Relaxed structures from a DFT study of the reaction O-H* + Ta(NtBu)(NMe2)3 → O-Ta(NtBu)(NMe2)2* + HNMe2 (first ligand exchange) on α-cristobalite SiO2(101) with 4.9 single silanols per nm²

They can include metastable forms, forms that only their symmetry keeps from distorting, and reference structures, such as a clean host or a free molecule. Many lattices were held, and may come from another functional. Learned potentials proposed many of the starting structures, and made any amorphous part.

A slab (10 C, 43 H, 4 N, 64 O, 32 Si and 1 Ta atoms), relaxed in r2SCAN+rVV10 with the first 40 atoms held:
154
Lattice="12.8567 0 0 -2.0524 12.6918 0 0 0 30" pbc="T T F"
H 7.08 2.814 6
H 3.353 5.987 6
H -0.375 9.16 6
H 8.755 12.333 6
H 1.73 0.184 6.474
H 10.859 3.357 6.474
H 7.132 6.53 6.474
H 3.405 9.703 6.474
O 5.86 1.102 7.332
O 2.133 4.275 7.332
O 11.262 7.448 7.332
O 7.535 10.621 7.332
Si 6.589 2.542 7.355
Si 2.862 5.715 7.355
Si -0.866 8.888 7.355
Si 8.264 12.061 7.355
Si 2.254 0.294 7.843
O 9.266 0.518 7.774
Si 11.383 3.467 7.843
O 5.539 3.691 7.774
Si 7.656 6.64 7.843
O 1.812 6.864 7.774
Si 3.929 9.813 7.843
O 10.942 10.037 7.774
O 0 2.816 7.898
O 9.129 5.989 7.898
O 5.402 9.162 7.898
O 1.675 12.335 7.898
Si 5.232 0.017 8.345
O 2.383 1.84 8.29
Si 1.505 3.19 8.345
O 11.512 5.013 8.29
Si 10.634 6.363 8.345
O 7.785 8.186 8.29
Si 6.907 9.536 8.345
O 4.058 11.358 8.29
O 7.806 2.577 8.414
O 4.078 5.75 8.414
O 0.351 8.923 8.414
O 9.48 12.096 8.414
Si 1.649 8.064 8.849
Si 9.106 1.719 8.854
O 10.408 2.675 8.866
Si 5.377 4.894 8.855
O 6.682 5.847 8.867
O 2.953 9.019 8.868
Si 10.783 11.239 8.853
O -0.773 12.197 8.865
O 5.243 0.663 9.823
O 1.535 3.843 9.817
O 10.628 6.99 9.834
O 6.939 10.179 9.821
O 1.431 7.471 10.335
O 8.923 1.138 10.352
O 5.175 4.339 10.361
O 10.615 10.667 10.356
O 0.068 2.174 11.208
Si 0.851 3.592 11.249
O 5.48 8.512 11.237
Si 4.594 0.408 11.275
O 9.204 5.354 11.324
Si 9.987 6.773 11.299
Si 6.27 9.93 11.262
O 1.763 11.678 11.253
O 3.574 1.61 11.633
O -0.169 4.795 11.584
O 8.981 7.99 11.641
O 5.231 11.125 11.583
Si 9.395 1.347 11.888
Si 5.658 4.532 11.897
Si 1.942 7.665 11.858
Si -1.76 10.891 11.887
O 3.416 7.039 12.048
O 10.875 0.751 12.14
O 7.119 3.893 12.119
O 2.083 9.232 12.227
O -0.295 10.271 12.156
O 9.497 2.91 12.273
O 5.783 6.091 12.314
O -1.643 12.461 12.254
O 5.769 0.424 12.384
Si 12.422 1.14 12.358
O 2.007 3.605 12.38
Si 8.655 4.283 12.418
O 11.177 6.799 12.396
Si 4.943 7.467 12.358
O 7.425 9.952 12.391
Si 1.263 10.616 12.378
Si -0.377 5.91 12.746
O 8.356 0.54 12.832
Si 3.33 2.756 12.753
O 4.603 3.746 12.844
O 0.909 6.892 12.833
Si 8.769 9.131 12.78
O 10.035 10.133 12.84
Si 5.031 12.232 12.752
O -0.196 1.845 13.814
O 5.182 8.113 13.836
O 8.78 4.89 13.917
O 1.539 11.24 13.858
H 5.029 9.06 13.971
H 0.72 1.819 14.133
H 2.469 11.2 14.132
O 4.739 11.423 14.123
O 2.944 2.089 14.19
H -0.437 4.247 14.24
H 9.663 5.131 14.224
O -0.697 5.174 14.162
O 8.608 8.498 14.263
H 7.779 8.034 14.428
H 3.474 1.352 14.516
H 8.848 11.785 14.541
H 6.408 1.631 14.553
H 4.906 11.869 15.033
H 9.693 0.291 15.052
C 8.456 12.348 15.399
C 6.708 2.042 15.521
H 7.779 2.258 15.482
H 4.673 0.162 15.704
H 6.171 2.987 15.654
H 11.321 0.297 15.77
H 3.73 8.658 15.847
H 9.429 9.922 16.148
H 5.906 7.65 16.267
N 7.988 11.451 16.442
N 5.128 12.553 16.535
C 4.904 0.702 16.63
H 3.351 10.245 16.565
C 6.391 1.072 16.666
H 4.275 1.597 16.688
C 3.86 9.295 16.733
C 9.058 10.591 16.933
N 5.268 9.52 17.024
C 5.993 8.266 17.173
Ta 6.198 11.257 17.245
H 9.897 11.199 17.302
H 7.058 8.447 17.355
H 4.649 0.044 17.465
H 3.368 8.784 17.573
H 8.712 9.976 17.773
C 6.713 1.748 18.003
H 7.77 2.027 18.037
H 5.603 7.681 18.018
H 6.112 2.653 18.139
H 6.512 1.063 18.832
H 10.065 0.194 18.953
N 6.459 11.489 19.204
C 7.385 12.469 19.745
H 4.947 10.163 19.81
H 8.905 0.609 20.23
C 5.624 10.907 20.237
H 8.043 12.011 20.498
H 5.017 11.672 20.745
H 6.237 10.412 21.005

A slab (16 H, 64 O and 32 Si atoms), relaxed in r2SCAN+rVV10 with the first 40 atoms held:
112
Lattice="12.8567 0 0 -2.0524 12.6918 0 0 0 30" pbc="T T F"
H 7.08 2.814 6
H 3.353 5.987 6
H -0.375 9.16 6
H 8.755 12.333 6
H 1.73 0.184 6.474
H 10.859 3.357 6.474
H 7.132 6.53 6.474
H 3.405 9.703 6.474
O 5.86 1.102 7.332
O 2.133 4.275 7.332
O 11.262 7.448 7.332
O 7.535 10.621 7.332
Si 6.589 2.542 7.355
Si 2.862 5.715 7.355
Si -0.866 8.888 7.355
Si 8.264 12.061 7.355
Si 2.254 0.294 7.843
O 9.266 0.518 7.774
Si 11.383 3.467 7.843
O 5.539 3.691 7.774
Si 7.656 6.64 7.843
O 1.812 6.864 7.774
Si 3.929 9.813 7.843
O 10.942 10.037 7.774
O 0 2.816 7.898
O 9.129 5.989 7.898
O 5.402 9.162 7.898
O 1.675 12.335 7.898
Si 5.232 0.017 8.345
O 2.383 1.84 8.29
Si 1.505 3.19 8.345
O 11.512 5.013 8.29
Si 10.634 6.363 8.345
O 7.785 8.186 8.29
Si 6.907 9.536 8.345
O 4.058 11.358 8.29
O 7.806 2.577 8.414
O 4.078 5.75 8.414
O 0.351 8.923 8.414
O 9.48 12.096 8.414
Si 10.781 11.239 8.85
Si 9.107 1.72 8.852
O 10.409 2.675 8.866
Si 5.377 4.893 8.857
O 6.681 5.848 8.867
Si 1.647 8.066 8.851
O 2.956 9.016 8.869
O -0.772 12.194 8.866
O 5.271 0.639 9.835
O 1.545 3.842 9.817
O 10.64 7.008 9.824
O 6.937 10.15 9.838
O 1.402 7.506 10.346
O 10.585 10.668 10.346
O 8.927 1.139 10.35
O 5.179 4.327 10.358
O 0.099 2.149 11.199
O 1.789 11.622 11.231
Si 4.61 0.357 11.275
Si 0.876 3.571 11.253
O 9.203 5.349 11.26
Si 9.992 6.765 11.28
O 5.48 8.496 11.285
Si 6.292 9.898 11.291
O 3.582 1.552 11.622
O -0.152 4.763 11.598
O 8.983 7.972 11.641
O 5.272 11.115 11.617
Si 9.427 1.367 11.874
Si 5.659 4.505 11.898
Si 1.925 7.654 11.871
Si 11.087 10.877 11.872
O 3.396 7.013 11.997
O 10.895 0.748 12.123
O 7.137 3.895 12.108
O -0.305 10.232 12.08
O 9.53 2.929 12.249
O -1.623 12.442 12.249
O 5.758 6.06 12.328
O 2.069 9.21 12.311
O 5.762 0.353 12.416
Si 12.445 1.124 12.354
O 2.039 3.571 12.378
Si 8.675 4.297 12.381
O 11.177 6.771 12.379
Si 4.911 7.431 12.375
O 7.44 9.916 12.427
Si 1.235 10.594 12.363
Si 3.347 2.695 12.749
Si -0.384 5.882 12.75
Si 5.078 12.252 12.75
O 8.38 0.579 12.833
O 4.624 3.681 12.835
O 0.902 6.863 12.841
Si 8.795 9.098 12.801
O 10.036 10.132 12.837
O -0.189 1.831 13.808
O 1.411 11.308 13.823
O 8.833 4.944 13.86
O 5.069 8.039 13.871
H 4.888 8.975 14.013
H 0.719 1.802 14.147
O 2.977 1.983 14.168
H 9.735 5.081 14.183
O -0.741 5.154 14.159
O 4.855 11.511 14.193
H 3.319 1.092 14.312
H -0.446 4.242 14.274
O 8.697 8.451 14.276
H 2.244 11.148 14.279
H 8.117 7.693 14.398
H 5.537 11.634 14.859

A slab (16 H, 64 O and 32 Si atoms), relaxed in r2SCAN+rVV10 with the first 40 atoms held:
112
Lattice="12.8567 0 0 -2.0524 12.6918 0 0 0 30" pbc="T T F"
H 7.08 2.814 6
H 3.353 5.987 6
H -0.375 9.16 6
H 8.755 12.333 6
H 1.73 0.184 6.474
H 10.859 3.357 6.474
H 7.132 6.53 6.474
H 3.405 9.703 6.474
O 5.86 1.102 7.332
O 2.133 4.275 7.332
O 11.262 7.448 7.332
O 7.535 10.621 7.332
Si 6.589 2.542 7.355
Si 2.862 5.715 7.355
Si -0.866 8.888 7.355
Si 8.264 12.061 7.355
Si 2.254 0.294 7.843
O 9.266 0.518 7.774
Si 11.383 3.467 7.843
O 5.539 3.691 7.774
Si 7.656 6.64 7.843
O 1.812 6.864 7.774
Si 3.929 9.813 7.843
O 10.942 10.037 7.774
O 0 2.816 7.898
O 9.129 5.989 7.898
O 5.402 9.162 7.898
O 1.675 12.335 7.898
Si 5.232 0.017 8.345
O 2.383 1.84 8.29
Si 1.505 3.19 8.345
O 11.512 5.013 8.29
Si 10.634 6.363 8.345
O 7.785 8.186 8.29
Si 6.907 9.536 8.345
O 4.058 11.358 8.29
O 7.806 2.577 8.414
O 4.078 5.75 8.414
O 0.351 8.923 8.414
O 9.48 12.096 8.414
Si 10.781 11.239 8.85
Si 9.107 1.72 8.852
O 10.409 2.675 8.866
Si 5.377 4.892 8.857
O 6.681 5.847 8.867
Si 1.648 8.066 8.852
O 2.956 9.016 8.868
O -0.772 12.194 8.866
O 5.272 0.641 9.833
O 1.542 3.842 9.818
O 10.639 7.002 9.827
O 6.936 10.152 9.837
O 8.926 1.138 10.35
O 1.41 7.509 10.348
O 10.586 10.669 10.346
O 5.174 4.326 10.357
O 0.088 2.157 11.202
O 1.785 11.626 11.224
Si 4.607 0.36 11.271
Si 0.87 3.575 11.254
O 9.194 5.355 11.272
Si 9.988 6.768 11.283
O 5.478 8.494 11.278
Si 6.287 9.898 11.288
O 3.578 1.554 11.616
O -0.153 4.772 11.598
O 8.985 7.983 11.636
O 5.263 11.112 11.613
Si 9.422 1.367 11.875
Si 5.654 4.501 11.897
Si 1.925 7.663 11.875
Si 11.084 10.881 11.872
O 3.396 7.022 12.014
O 10.89 0.748 12.127
O 7.13 3.887 12.105
O -0.307 10.238 12.087
O 9.526 2.93 12.248
O -1.626 12.448 12.246
O 5.757 6.057 12.325
O 2.069 9.22 12.312
O 5.759 0.355 12.413
Si 12.44 1.128 12.355
O 2.034 3.572 12.377
Si 8.666 4.294 12.385
O 11.171 6.772 12.385
Si 4.916 7.432 12.376
O 7.433 9.917 12.425
Si 1.233 10.603 12.362
Si 3.341 2.694 12.746
Si 5.074 12.25 12.745
O 8.374 0.578 12.832
O 4.618 3.681 12.834
Si -0.385 5.889 12.753
O 0.897 6.875 12.842
Si 8.791 9.104 12.798
O 10.032 10.138 12.837
O -0.191 1.831 13.81
O 1.411 11.325 13.819
O 8.809 4.929 13.87
O 5.101 8.041 13.87
H 4.913 8.975 14.016
H 0.717 1.801 14.147
O 2.972 1.972 14.161
H 9.704 5.093 14.197
O -0.729 5.161 14.164
O 4.855 11.494 14.183
H 3.291 1.07 14.285
H -0.437 4.248 14.276
O 8.695 8.455 14.273
H 2.259 11.189 14.257
H 8.034 7.772 14.419
H 5.474 11.702 14.888

A slab (8 C, 36 H, 3 N, 64 O, 32 Si and 1 Ta atoms), relaxed in r2SCAN+rVV10 with the first 40 atoms held:
144
Lattice="12.8567 0 0 -2.0524 12.6918 0 0 0 30" pbc="T T F"
H 7.08 2.814 6
H 3.353 5.987 6
H -0.375 9.16 6
H 8.755 12.333 6
H 1.73 0.184 6.474
H 10.859 3.357 6.474
H 7.132 6.53 6.474
H 3.405 9.703 6.474
O 5.86 1.102 7.332
O 2.133 4.275 7.332
O 11.262 7.448 7.332
O 7.535 10.621 7.332
Si 6.589 2.542 7.355
Si 2.862 5.715 7.355
Si -0.866 8.888 7.355
Si 8.264 12.061 7.355
Si 2.254 0.295 7.843
O 9.267 0.518 7.774
Si 11.383 3.467 7.843
O 5.539 3.691 7.774
Si 7.656 6.64 7.843
O 1.812 6.864 7.774
Si 3.929 9.813 7.843
O 10.941 10.037 7.774
O 0 2.816 7.898
O 9.129 5.989 7.898
O 5.402 9.162 7.898
O 1.675 12.335 7.898
Si 5.232 0.017 8.345
O 2.383 1.84 8.29
Si 1.505 3.19 8.345
O 11.512 5.013 8.29
Si 10.634 6.363 8.345
O 7.785 8.186 8.29
Si 6.907 9.536 8.345
O 4.058 11.358 8.29
O 7.806 2.577 8.414
O 4.078 5.75 8.414
O 0.351 8.923 8.414
O 9.481 12.096 8.414
Si 10.775 11.238 8.848
Si 9.108 1.719 8.855
O 10.408 2.678 8.864
Si 5.379 4.893 8.854
O 6.682 5.848 8.866
Si 1.651 8.066 8.853
O 2.955 9.018 8.866
O -0.775 12.189 8.868
O 5.253 0.668 9.826
O 1.52 3.824 9.826
O 10.667 7 9.825
O 6.936 10.169 9.826
O 10.521 10.652 10.33
O 8.942 1.149 10.359
O 5.187 4.331 10.358
O 1.454 7.492 10.352
O 9.214 5.307 11.216
O 5.489 8.486 11.234
O 1.751 11.662 11.16
Si 4.596 0.384 11.275
O 0.089 2.132 11.253
Si 0.862 3.557 11.27
Si 9.989 6.73 11.257
Si 6.27 9.909 11.266
O -0.161 4.763 11.612
O 8.954 7.923 11.592
O 5.243 11.104 11.601
O 3.583 1.584 11.663
Si 11.048 10.823 11.849
Si 9.403 1.348 11.902
Si 5.659 4.528 11.895
Si 1.922 7.705 11.888
O -0.336 10.184 11.98
O 7.134 3.922 12.137
O 3.394 7.092 12.135
O 10.876 0.745 12.173
O 9.51 2.913 12.296
O 5.768 6.089 12.302
O 2.037 9.267 12.28
Si 1.185 10.645 12.293
O -1.674 12.379 12.258
O 5.755 0.357 12.402
Si 12.436 1.086 12.392
O 2.025 3.583 12.388
Si 8.682 4.294 12.372
O 11.14 6.751 12.395
Si 4.939 7.472 12.378
O 7.433 9.921 12.391
Si -0.388 5.897 12.747
Si 8.744 9.043 12.744
O 8.34 0.561 12.826
Si 3.344 2.73 12.787
O 4.615 3.734 12.84
O 0.874 6.907 12.834
O 10.028 10.027 12.829
Si 5.044 12.218 12.767
O 1.321 11.387 13.702
O 8.904 5.02 13.821
O 5.125 8.188 13.837
O -0.146 1.741 13.861
H 0.779 1.721 14.158
O 2.957 2.113 14.233
H 9.808 4.97 14.167
O -0.725 5.192 14.179
H 8.678 7.384 14.242
H 6.035 8.225 14.167
O 8.416 8.311 14.163
H 4.747 10.543 14.212
O 4.899 11.497 14.213
H -0.324 4.333 14.353
H 5.713 2.49 14.701
H 3.566 1.553 14.769
H 6.939 1.268 15.098
H -0.889 10.241 15.167
H 10.742 11.489 15.365
C 6.301 2.051 15.51
H 2.38 8.098 15.48
H 0.822 8.926 15.514
Ta 1.562 11.672 15.604
H 6.946 2.837 15.917
C -1.289 10.975 15.875
N 4.528 0.449 16.089
C 1.755 8.781 16.072
N 2.448 10.045 16.295
N -0.27 11.934 16.287
H 4.345 9.147 16.411
H 3.891 3.039 16.496
H 0.394 0.795 16.594
C 5.407 1.476 16.614
H 11.152 10.425 16.731
H 1.501 8.285 17.019
C 3.713 9.847 16.975
C 1.221 0.293 17.116
H 4.242 10.793 17.072
H 6.971 0.118 17.249
C 4.559 2.593 17.236
H 1.986 1.031 17.354
H 5.205 3.38 17.635
C 6.301 0.858 17.694
H 3.563 9.421 17.978
H 3.955 2.197 18.057
H -1.233 12.577 18.055
H 6.914 1.63 18.169
H 5.695 0.37 18.463

A slab (8 C, 36 H, 3 N, 64 O, 32 Si and 1 Ta atoms), relaxed in r2SCAN+rVV10 with the first 40 atoms held:
144
Lattice="12.8567 0 0 -2.0524 12.6918 0 0 0 30" pbc="T T F"
H 7.08 2.814 6
H 3.353 5.987 6
H -0.375 9.16 6
H 8.755 12.333 6
H 1.73 0.184 6.474
H 10.859 3.357 6.474
H 7.132 6.53 6.474
H 3.405 9.703 6.474
O 5.86 1.102 7.332
O 2.133 4.275 7.332
O 11.262 7.448 7.332
O 7.535 10.621 7.332
Si 6.589 2.542 7.355
Si 2.862 5.715 7.355
Si -0.866 8.888 7.355
Si 8.264 12.061 7.355
Si 2.254 0.295 7.843
O 9.267 0.518 7.774
Si 11.383 3.467 7.843
O 5.539 3.691 7.774
Si 7.656 6.64 7.843
O 1.812 6.864 7.774
Si 3.929 9.813 7.843
O 10.941 10.037 7.774
O 0 2.816 7.898
O 9.129 5.989 7.898
O 5.402 9.162 7.898
O 1.675 12.335 7.898
Si 5.232 0.017 8.345
O 2.383 1.84 8.29
Si 1.505 3.19 8.345
O 11.512 5.013 8.29
Si 10.634 6.363 8.345
O 7.785 8.186 8.29
Si 6.907 9.536 8.345
O 4.058 11.358 8.29
O 7.806 2.577 8.414
O 4.078 5.75 8.414
O 0.351 8.923 8.414
O 9.481 12.096 8.414
Si 1.647 8.065 8.848
Si 10.776 11.239 8.842
Si 9.108 1.718 8.855
O 10.408 2.677 8.864
Si 5.379 4.894 8.855
O 6.683 5.847 8.866
O 2.955 9.016 8.868
O -0.773 12.189 8.868
O 5.266 0.672 9.822
O 1.543 3.822 9.828
O 10.651 6.991 9.833
O 6.941 10.154 9.835
O 1.415 7.482 10.336
O 10.531 10.65 10.322
O 8.948 1.129 10.352
O 5.185 4.341 10.362
O 0.12 2.115 11.227
O 1.842 11.615 11.169
Si 4.636 0.362 11.274
Si 0.894 3.536 11.271
O 9.262 5.3 11.283
Si 10.026 6.728 11.295
O 5.541 8.464 11.282
Si 6.331 9.88 11.3
O -0.129 4.73 11.632
O 3.591 1.528 11.676
O 9.003 7.918 11.67
O 5.298 11.063 11.672
Si -1.743 10.821 11.817
Si 9.445 1.319 11.884
Si 5.686 4.505 11.895
Si 1.958 7.648 11.85
O -0.275 10.158 11.9
O 3.43 7.008 11.98
O 10.921 0.705 12.127
O 7.16 3.879 12.084
O -1.59 12.378 12.222
O 9.546 2.88 12.278
O 2.097 9.205 12.27
Si 1.242 10.58 12.264
O 5.807 0.372 12.389
Si 12.476 1.059 12.358
O 2.053 3.535 12.398
Si 8.699 4.252 12.39
O 5.785 6.051 12.36
O 11.214 6.748 12.394
Si 4.941 7.427 12.378
O 7.503 9.899 12.41
O 8.404 0.524 12.832
Si 3.378 2.692 12.785
O 4.656 3.68 12.832
Si -0.338 5.872 12.762
O 0.944 6.859 12.838
Si 8.839 9.069 12.804
O 10.118 10.059 12.833
Si 5.078 12.216 12.783
O 1.324 11.291 13.698
O -0.129 1.708 13.836
O 8.82 4.892 13.878
O 5.068 8.064 13.869
H 4.888 9.005 13.992
H 0.789 1.674 14.148
O 3.029 2.076 14.249
H 9.711 5.074 14.204
O -0.658 5.18 14.202
O 4.848 11.475 14.213
H -0.335 4.282 14.336
O 8.735 8.456 14.298
H 8.027 7.826 14.464
H 3.669 1.502 14.713
H 5.719 2.465 14.78
H 4.229 11.91 14.83
H 7.093 1.359 14.959
H 0.681 8.874 15.294
H -0.964 10.309 15.316
H 2.173 7.95 15.436
H 10.747 11.64 15.413
C 6.394 1.999 15.501
Ta 1.55 11.565 15.589
N 4.768 0.194 15.992
H 6.981 2.797 15.966
C 1.522 8.66 15.964
C -1.31 11.124 15.962
N 2.26 9.872 16.307
N -0.231 12.053 16.284
H 0.515 0.991 16.537
C 5.63 1.216 16.575
H 4.106 8.893 16.568
H 4.036 2.689 16.741
H 1.12 8.163 16.857
H 11.113 10.673 16.865
H 5.217 12.529 16.956
C 1.345 0.492 17.057
C 3.433 9.574 17.107
H 2.146 1.214 17.209
H 3.976 10.488 17.341
C 4.763 2.186 17.385
C 6.635 0.535 17.51
H 5.39 2.952 17.851
H 0.971 0.17 18.04
H 7.283 1.282 17.977
H 3.15 9.083 18.05
H 4.227 1.651 18.173
H 4.06 12.679 18.298

A slab (8 C, 36 H, 3 N, 64 O, 32 Si and 1 Ta atoms), relaxed in r2SCAN+rVV10 with the first 40 atoms held:
144
Lattice="12.8567 0 0 -2.0524 12.6918 0 0 0 30" pbc="T T F"
H 7.08 2.814 6
H 3.353 5.987 6
H -0.375 9.16 6
H 8.755 12.333 6
H 1.73 0.184 6.474
H 10.859 3.357 6.474
H 7.132 6.53 6.474
H 3.405 9.703 6.474
O 5.86 1.102 7.332
O 2.133 4.275 7.332
O 11.262 7.448 7.332
O 7.535 10.621 7.332
Si 6.589 2.542 7.355
Si 2.862 5.715 7.355
Si -0.866 8.888 7.355
Si 8.264 12.061 7.355
Si 2.254 0.295 7.843
O 9.267 0.518 7.774
Si 11.383 3.467 7.843
O 5.539 3.691 7.774
Si 7.656 6.64 7.843
O 1.812 6.864 7.774
Si 3.929 9.813 7.843
O 10.941 10.037 7.774
O 0 2.816 7.898
O 9.129 5.989 7.898
O 5.402 9.162 7.898
O 1.675 12.335 7.898
Si 5.232 0.017 8.345
O 2.383 1.84 8.29
Si 1.505 3.19 8.345
O 11.512 5.013 8.29
Si 10.634 6.363 8.345
O 7.785 8.186 8.29
Si 6.907 9.536 8.345
O 4.058 11.358 8.29
O 7.806 2.577 8.414
O 4.078 5.75 8.414
O 0.351 8.923 8.414
O 9.481 12.096 8.414
Si 10.775 11.238 8.848
Si 9.108 1.72 8.855
O 10.408 2.678 8.865
Si 5.379 4.893 8.854
O 6.682 5.848 8.865
Si 1.651 8.066 8.853
O 2.955 9.019 8.866
O -0.775 12.189 8.868
O 5.252 0.665 9.828
O 1.521 3.824 9.826
O 10.668 7 9.825
O 6.937 10.169 9.826
O 10.524 10.653 10.331
O 8.937 1.152 10.359
O 5.192 4.333 10.359
O 1.453 7.491 10.351
O 0.086 2.132 11.248
O 9.221 5.305 11.218
O 5.491 8.485 11.232
O 1.75 11.662 11.169
Si 4.598 0.383 11.278
Si 0.862 3.555 11.269
Si 9.992 6.73 11.258
Si 6.271 9.907 11.265
O -0.16 4.761 11.613
O 8.956 7.921 11.593
O 5.244 11.102 11.602
O 3.587 1.584 11.669
Si 9.401 1.346 11.901
Si 5.663 4.531 11.897
Si 1.924 7.703 11.887
Si 11.048 10.824 11.851
O -0.336 10.185 11.987
O 7.138 3.925 12.142
O 3.396 7.091 12.132
O 10.875 0.741 12.165
O 9.51 2.91 12.301
O 5.772 6.092 12.305
O 2.037 9.264 12.28
Si 1.185 10.643 12.3
O -1.675 12.38 12.262
O 5.757 0.355 12.405
Si 12.433 1.086 12.388
O 2.024 3.579 12.389
Si 8.686 4.293 12.376
O 11.145 6.753 12.395
Si 4.94 7.473 12.378
O 7.434 9.919 12.391
Si -0.385 5.896 12.747
Si 8.745 9.042 12.745
O 8.341 0.557 12.827
Si 3.346 2.734 12.789
O 4.617 3.738 12.839
O 0.878 6.904 12.834
O 10.028 10.027 12.83
Si 5.044 12.214 12.769
O 1.323 11.374 13.714
O 8.912 5.02 13.824
O 5.123 8.193 13.836
O -0.152 1.748 13.854
H 0.769 1.714 14.16
O 2.965 2.123 14.24
H 9.818 4.977 14.162
O -0.724 5.191 14.178
H 8.682 7.385 14.245
H 6.032 8.222 14.17
O 8.416 8.31 14.163
H 4.763 10.535 14.211
O 4.899 11.491 14.214
H -0.327 4.327 14.346
H 5.697 2.503 14.721
H 3.581 1.573 14.776
H 6.924 1.264 15.052
H -0.98 10.329 15.213
H 0.758 8.995 15.411
H 10.687 11.618 15.368
C 6.304 2.041 15.502
H 2.29 8.126 15.502
Ta 1.523 11.696 15.616
H 6.968 2.813 15.905
C -1.356 11.1 15.895
N 4.536 0.44 16.107
C 1.632 8.815 16.05
N -0.309 12.043 16.267
N 2.333 10.055 16.362
H 0.385 0.931 16.57
C 5.442 1.449 16.621
H 3.94 3.027 16.58
H 4.209 9.135 16.598
H 11.073 10.595 16.772
H 1.279 8.307 16.959
C 1.222 0.432 17.082
C 3.531 9.812 17.139
H 6.992 0.044 17.174
H 2.003 1.166 17.277
C 4.624 2.559 17.292
H 4.053 10.746 17.334
C 6.365 0.798 17.657
H 5.289 3.333 17.687
H 0.84 0.058 18.043
H 7.02 1.549 18.109
H 4.039 2.152 18.121
H 3.289 9.335 18.1
H 5.779 0.322 18.448

A slab (8 C, 36 H, 3 N, 64 O, 32 Si and 1 Ta atoms), relaxed in r2SCAN+rVV10 with the first 40 atoms held:
144
Lattice="12.8567 0 0 -2.0524 12.6918 0 0 0 30" pbc="T T F"
H 7.08 2.814 6
H 3.353 5.987 6
H -0.375 9.16 6
H 8.755 12.333 6
H 1.73 0.184 6.474
H 10.859 3.357 6.474
H 7.132 6.53 6.474
H 3.405 9.703 6.474
O 5.86 1.102 7.332
O 2.133 4.275 7.332
O 11.262 7.448 7.332
O 7.535 10.621 7.332
Si 6.589 2.542 7.355
Si 2.862 5.715 7.355
Si -0.866 8.888 7.355
Si 8.264 12.061 7.355
Si 2.254 0.294 7.843
O 9.266 0.518 7.774
Si 11.383 3.467 7.843
O 5.539 3.691 7.774
Si 7.656 6.64 7.843
O 1.812 6.864 7.774
Si 3.929 9.813 7.843
O 10.942 10.037 7.774
O 0 2.816 7.898
O 9.129 5.989 7.898
O 5.402 9.162 7.898
O 1.675 12.335 7.898
Si 5.232 0.017 8.345
O 2.383 1.84 8.29
Si 1.505 3.19 8.345
O 11.512 5.013 8.29
Si 10.634 6.363 8.345
O 7.785 8.186 8.29
Si 6.907 9.536 8.345
O 4.058 11.358 8.29
O 7.806 2.577 8.414
O 4.078 5.75 8.414
O 0.351 8.923 8.414
O 9.48 12.096 8.414
Si 9.107 1.721 8.852
O 10.409 2.677 8.864
Si 5.378 4.889 8.853
O 6.679 5.848 8.867
Si 1.652 8.069 8.86
O 2.958 9.019 8.866
Si 10.776 11.238 8.851
O -0.774 12.189 8.868
O 5.277 0.646 9.827
O 1.53 3.833 9.824
O 10.66 7.004 9.824
O 6.917 10.162 9.831
O 5.182 4.284 10.339
O 10.531 10.67 10.343
O 8.93 1.16 10.355
O 1.46 7.542 10.38
O 0.066 2.163 11.228
O 9.15 5.363 11.218
O 1.741 11.673 11.217
Si 4.592 0.391 11.261
Si 0.853 3.58 11.261
Si 9.964 6.765 11.253
O 5.441 8.549 11.295
Si 6.244 9.959 11.281
O 3.565 1.608 11.551
O -0.158 4.795 11.593
O 8.959 7.984 11.58
O 5.258 11.197 11.586
Si 9.393 1.395 11.889
Si 5.634 4.509 11.878
Si 1.901 7.742 11.929
Si 11.037 10.866 11.868
O -0.348 10.235 12.03
O 10.857 0.776 12.164
O 7.112 3.921 12.157
O 5.732 6.083 12.209
O 3.368 7.125 12.191
O 9.516 2.965 12.256
O -1.688 12.429 12.261
O 5.729 0.417 12.411
Si 12.411 1.129 12.377
O 2.008 3.583 12.395
Si 8.655 4.325 12.369
O 11.113 6.759 12.394
Si 4.928 7.469 12.396
O 2.002 9.295 12.378
O 7.417 9.968 12.398
Si 1.167 10.684 12.374
Si 3.328 2.701 12.722
Si -0.412 5.909 12.743
Si 8.729 9.093 12.741
O 8.325 0.644 12.833
O 4.583 3.719 12.827
O 0.839 6.929 12.849
O 10.007 10.082 12.844
Si 5.036 12.291 12.766
O -0.187 1.82 13.834
O 8.887 5.035 13.824
O 1.27 11.503 13.768
O 5.183 8.05 13.895
H 3.237 0.968 14.125
H 0.731 1.786 14.145
O 3.001 1.911 14.112
H 6.11 8.221 14.12
O 8.386 8.34 14.149
H 9.796 4.991 14.157
O -0.753 5.17 14.157
H 8.68 7.424 14.236
O 4.876 11.532 14.17
H -0.408 4.277 14.281
H 1.777 11.165 14.568
H 5.86 2.341 14.721
H 3.226 8.886 15.191
H 7.548 2.262 15.257
H 1.466 8.912 15.309
C 6.542 2.588 15.538
H 6.552 3.676 15.659
C 2.392 9.195 15.831
Ta 4.251 11.515 16.002
H 5.296 8.889 16.115
N 2.423 10.64 16.08
H 3.983 2.13 16.42
H 0.338 10.801 16.385
N 6.093 0.467 16.62
H 6.962 9.209 16.622
C 6.1 1.893 16.831
H 2.437 8.621 16.768
C 5.91 9.295 16.927
C 1.28 11.063 16.886
H 1.312 12.143 17.034
C 4.691 2.347 17.223
N 5.552 10.677 17.219
H 4.676 3.425 17.411
H 8.093 1.905 17.691
H 5.752 8.654 17.806
H 1.285 10.574 17.869
C 7.082 2.223 17.961
H 4.366 1.832 18.132
H 7.098 3.3 18.149
H 7.385 11.178 18.132
C 6.305 11.206 18.34
H 6.011 12.236 18.536
H 6.79 1.714 18.883
H 6.128 10.608 19.245
